Computed values

We ran rev-vdW-DF2 on monoclinic TaW2ReS8 in Cm and found that its density of states within about 0.4 eV of the Fermi energy is 0.369 states/eV per atom. We ran BLYP on monoclinic Mg2Ge3ZnS6 in P2/m and found that its density of states within about 0.4 eV of the Fermi energy is 0.052 states/eV per atom.